First-principles data

the aqueous oxidation of the Ge-Si bond of GeH3-SiH3 (a cluster model of SiGe) by HO2⁻, 3 further explicit waters, etchant at 1 mol/L, multistep oxidation by ωB97M-V/SMD//B3LYP-D4 (remark: this method missed its lab check) → electronic energy change on forming the reactant complex from the isolated reactants -19.4 kJ/mol, ΔE<sub>elec</sub> of TS1 (Si-O formation) vs. separated reactants -21.8 kJ/mol, electronic energy of the intermediate relative to the separated reactants (with the bond whole) -35.9 kJ/mol, electronic energy of the second transition state relative to the separated reactants (Ge-O forms, Ge-Si breaks, O-O breaks and H transfer) 0.8 kJ/mol, ΔE<sub>el</sub>(separated reactants → product complex) -476.7 kJ/mol
attack of two HF molecules in water that cleaves the In–O bond of In(OH)<sub>2</sub>(H<sub>2</sub>O)-OIn(OH)<sub>2</sub>(H<sub>2</sub>O) (a molecular model of In<sub>2</sub>O<sub>3</sub>), 3 extra explicit H2O, [preassociated etchant] = 1 M, via initial coordination of the entering group to the metal by ωB97M-V/SMD//B3LYP-D4 (remark: this method missed its lab check; includes the metal's uptake of water; the metal may hold too few waters; forms with a further bridge, which can be much lower, were left out) → electronic energy change on forming the reactant complex from the isolated reactants -164.1 kJ/mol, electronic energy of the first saddle point (In–F bond making with H transfer) relative to the separated-reactant asymptote -135.9 kJ/mol, electronic energy of the intermediate (bond intact, new non-water ligand on the metal) relative to separated reactants -202.2 kJ/mol, second-step (In–O bond scission) transition-state electronic energy relative to the reactants at infinite separation -152.8 kJ/mol, ΔE<sub>el</sub>(separated reactants → product complex) -170.2 kJ/mol
the aqueous cleavage of the Si-H bond of SiHF2-H by F⁻, 3 further explicit waters, etchant at 1 mol/L, associative path by ωB97M-V/SMD//B3LYP-D4 (remark: this method missed its lab check) → electronic energy change on forming the reactant complex from the isolated reactants -20.0 kJ/mol, electronic energy change on forming the intermediate adduct from the isolated reactants -84.5 kJ/mol, electronic energy of the second transition state relative to the separated reactants (Si-O forms, Si-H breaks and 3 H transfers) 6.1 kJ/mol, ΔE<sub>el</sub>(separated reactants → product complex) -153.1 kJ/mol
aqueous cleavage of the Si-Si bond of SiH(OH)-SiH2 in the ring SiH(OH)(SiH2)4 (a cluster model of amorphous silicon) by F⁻, 1 M etchant, 3 more waters treated explicitly, associative channel by ωB97M-V/SMD//B3LYP-D4 (remark: this method missed its lab check) → electronic energy change on forming the reactant complex from the isolated reactants -54.8 kJ/mol, ΔE<sub>elec</sub> of TS1 (Si-F formation) vs. separated reactants -43.8 kJ/mol, ΔE<sub>elec</sub> of the first intermediate (adduct) vs. separated reactants -47.7 kJ/mol, ΔE‡_elec (separated reactants → TS2, Si–Si bond rupture) -34.9 kJ/mol, ΔE<sub>elec</sub> of INT2 (bond broken, new group on the center) vs. separated reactants -43.1 kJ/mol, relative electronic energy of TS3 (H transfer, separated reactants set to zero) -22.5 kJ/mol
aqueous cleavage of the Si-C bond of Si(OH)3-CH2OH (a cluster model of a low-k film, as made or after a plasma) by acid hydrolysis with H3O⁺, microsolvated by 3 additional H2O, c(etchant) = 1 mol/L, dissociative path by ωB97M-V/SMD//B3LYP-D4 (remark: this method missed its lab check; probably too high, as the hydronium must stay beside the bond) → electronic energy change on forming the reactant complex from the isolated reactants -46.3 kJ/mol, electronic energy of the first transition state relative to the separated reactants (Si-C breaks and H transfer) 125.5 kJ/mol, electronic energy of the intermediate relative to the separated reactants (with the bond broken and nothing in its place) 64.7 kJ/mol, ΔE<sub>el</sub>(separated reactants → product complex) -154.6 kJ/mol
aqueous cleavage of the As-O bond of As(OH)2-OAs(OH)2 (a cluster model of the native oxide of a III-V compound of As) by acid hydrolysis with H3O⁺, 1 M etchant, 3 more waters treated explicitly, associative channel by ωB97M-V/SMD//B3LYP-D4 (remark: this method missed its lab check; probably too high, as the hydronium must stay beside the bond) → electronic energy change on forming the reactant complex from the isolated reactants -49.7 kJ/mol, ΔE<sub>elec</sub> of TS1 (As-O formation) vs. separated reactants -3.1 kJ/mol, electronic energy change on forming the intermediate adduct from the isolated reactants -9.1 kJ/mol, electronic energy of TS2 (As-O bond cleavage and H transfer) relative to the separated reactants -6.1 kJ/mol, ΔE<sub>el</sub>(separated reactants → product complex) -46.6 kJ/mol
the aqueous oxidation of the Ge-Ge bond of GeH(GeH3)(SiH3)-GeH3 (a cluster model of SiGe) by peracetic acid, 3 further explicit waters, etchant at 1 mol/L, one-step oxidation by ωB97M-V/SMD//B3LYP-D4 (remark: this method missed its lab check) → electronic energy change on forming the reactant complex from the isolated reactants -35.9 kJ/mol, ΔE<sub>el</sub>(separated reactants → product complex) -383.4 kJ/mol
the aqueous cleavage of the Si-N bond of Si(NH2)3-NHSi(CH3)3 (a cluster model of SiCN) by water (helped by H3PO4), 3 further explicit waters, etchant at 1 mol/L, associative path by ωB97M-V/SMD//B3LYP-D4 (remark: this method missed its lab check) → electronic energy change on forming the reactant complex from the isolated reactants -87.1 kJ/mol, ΔE<sub>elec</sub> of TS1 (Si-O formation) vs. separated reactants -74.7 kJ/mol, ΔE<sub>elec</sub> of the first intermediate (adduct) vs. separated reactants -98.3 kJ/mol, E<sub>el</sub>(TS2, 2 H transfers) − E<sub>el</sub>(separated reactants) -74.4 kJ/mol, E<sub>el</sub>(INT2, adduct) − E<sub>el</sub>(separated reactants) -153.1 kJ/mol, relative electronic energy of TS3 (H transfer, separated reactants set to zero) -135.5 kJ/mol
rupture of the Ge–H bond in GeH<sub>2</sub>(GeH<sub>3</sub>)-H (a cluster representing germanium) on reaction with OH⁻ in aqueous medium, direct reaction in 1 M etchant without forming an adduct, 3 extra explicit solvent waters by ωB97M-V/SMD//B3LYP-D4 (remark: this method missed its lab check) → electronic energy change on forming the reactant complex from the isolated reactants -19.3 kJ/mol, E<sub>el</sub>(INT, bond broken, new group on the center) − E<sub>el</sub>(separated reactants) 59.1 kJ/mol, electronic energy of the second saddle point (H transfer) relative to the separated-reactant asymptote 71.2 kJ/mol, ΔE<sub>el</sub>(separated reactants → product complex) -7.8 kJ/mol
Si–N bond-breaking reaction between NH<sub>2</sub>O⁻ and a cluster mimicking silicon nitride (Si(NH<sub>2</sub>)<sub>3</sub>-N(SiH<sub>3</sub>)<sub>2</sub>) under aqueous conditions, 1 M etchant, 3 more waters treated explicitly, associative channel by ωB97M-V/SMD//B3LYP-D4 (remark: this method missed its lab check) → electronic energy change on forming the reactant complex from the isolated reactants -37.5 kJ/mol, ΔE<sub>elec</sub> of TS1 (Si-O formation) vs. separated reactants 20.8 kJ/mol, electronic energy change on forming the intermediate adduct from the isolated reactants -47.7 kJ/mol, second-step (Si–N bond scission) transition-state electronic energy relative to the reactants at infinite separation -12.9 kJ/mol, ΔE<sub>el</sub>(separated reactants → product complex) -68.5 kJ/mol
the aqueous cleavage of the B-N bond of B(OH)2-NHB(NH2)2 (a cluster model of boron nitride) by HF2⁻, 3 further explicit waters, etchant at 1 mol/L, associative path by ωB97M-V/SMD//B3LYP-D4 (remark: this method missed its lab check) → electronic energy change on forming the reactant complex from the isolated reactants -49.3 kJ/mol, ΔE<sub>elec</sub> of TS1 (B-F formation) vs. separated reactants -16.5 kJ/mol, ΔE<sub>elec</sub> of the first intermediate (adduct) vs. separated reactants -46.3 kJ/mol, E<sub>el</sub>(TS2, 2 H transfers) − E<sub>el</sub>(separated reactants) -9.5 kJ/mol, E<sub>el</sub>(INT2, adduct) − E<sub>el</sub>(separated reactants) -73.2 kJ/mol, E<sub>elec</sub>(TS3, B–N cleavage) − ΣE_elec(isolated reactants) -42.9 kJ/mol
attack of two HF molecules in water that cleaves the Si–O bond of Si(OH)<sub>2</sub>F-OSi(OH)<sub>3</sub> (a molecular model of SiO<sub>2</sub>), with 3 extra water molecules treated explicitly, 1 mol L⁻¹ preassembled etchant, via an associative pathway by ωB97M-V/SMD//B3LYP-D4 (remark: this method missed its lab check) → electronic energy change on forming the reactant complex from the isolated reactants -57.7 kJ/mol, electronic energy of the first saddle point (Si–F bond making with H transfer) relative to the separated-reactant asymptote -32.9 kJ/mol, ΔE<sub>elec</sub> of the first intermediate (adduct) vs. separated reactants -57.1 kJ/mol, electronic energy of the second saddle point (H transfer) relative to the separated-reactant asymptote -39.4 kJ/mol, E<sub>el</sub>(INT2, adduct) − E<sub>el</sub>(separated reactants) -42.5 kJ/mol, E<sub>elec</sub>(TS3, Si–O cleavage) − ΣE_elec(isolated reactants) -39.8 kJ/mol
In–As bond scission in aqueous In(OH)<sub>2</sub>(H<sub>2</sub>O)-AsH<sub>2</sub>, a molecular model of InAs, by H2O with the aid of NH<sub>3</sub>, 3 extra explicit H2O, [etchant] = 1 M, incoming ligand coordinates to the metal first by ωB97M-V/SMD//B3LYP-D4 (remark: this method missed its lab check; includes the metal's uptake of water; the metal may hold too few waters) → electronic energy change on forming the reactant complex from the isolated reactants -83.7 kJ/mol, ΔE<sub>elec</sub> of TS1 (In-N formation) vs. separated reactants -58.6 kJ/mol, first-intermediate electronic energy (after the metal binds a new group other than water, before bond cleavage) referenced to the reactants at infinite separation -99.2 kJ/mol, E<sub>el</sub>(TS2, 3 H transfers) − E<sub>el</sub>(separated reactants) 33.2 kJ/mol, ΔE<sub>elec</sub> (separated reactants → Int2, bond intact, new metal-bound group other than H2O) -40.1 kJ/mol, E<sub>elec</sub>(TS3, In–N cleavage) − ΣE_elec(isolated reactants) 2.4 kJ/mol
wet-etch reaction in which liquid water breaks the Si-Si bond of silicon modeled as a Si(SiH<sub>3</sub>)<sub>2</sub>F-SiH<sub>3</sub> cluster, associative mechanism, in pure water, 3 extra water molecules treated explicitly by ωB97M-V/SMD//B3LYP-D4 (remark: this method missed its lab check) → electronic energy change on forming the reactant complex from the isolated reactants -32.6 kJ/mol, electronic energy of the first transition structure (Si–O formation accompanied by 2 H transfers) measured from the reactants at infinite separation 23.3 kJ/mol, electronic energy change on forming the intermediate adduct from the isolated reactants 21.8 kJ/mol, electronic energy of the second transition state relative to the separated reactants (Si-Si breaks and 2 H transfers) 61.5 kJ/mol, ΔE<sub>el</sub>(separated reactants → product complex) -112.0 kJ/mol
aqueous oxidation of the Si-Si bond of Si(OSiH3)3-SiH3 (a cluster model of silicon under its native oxide) by H2O2, extra explicit H2O: 3, etchant: 1 mol/L, mechanism: one-step oxidation by ωB97M-V/SMD//B3LYP-D4 (remark: this method missed its lab check) → electronic energy change on forming the reactant complex from the isolated reactants -27.8 kJ/mol, electronic energy of the transition state relative to the separated reactants (2 Si-O bonds form, Si-Si breaks, O-O breaks and 4 H transfers) 48.4 kJ/mol, ΔE<sub>el</sub>(separated reactants → product complex) -579.9 kJ/mol
the aqueous cleavage of the Si-O bond of Si(OSiH3)(OH)2-OH (a cluster model of SiO2) by HF2⁻, 3 further explicit waters, etchant at 1 mol/L, associative path by ωB97M-V/SMD//B3LYP-D4 (remark: this method missed its lab check) → electronic energy change on forming the reactant complex from the isolated reactants -65.7 kJ/mol, electronic energy of the first saddle point (Si–F bond making with H transfer) relative to the separated-reactant asymptote -22.1 kJ/mol, ΔE<sub>elec</sub> of the first intermediate (adduct) vs. separated reactants -48.1 kJ/mol, E<sub>el</sub>(TS2, 2 H transfers) − E<sub>el</sub>(separated reactants) -29.7 kJ/mol, E<sub>el</sub>(INT2, adduct) − E<sub>el</sub>(separated reactants) -49.7 kJ/mol, E<sub>elec</sub>(TS3, Si–O cleavage) − ΣE_elec(isolated reactants) -44.2 kJ/mol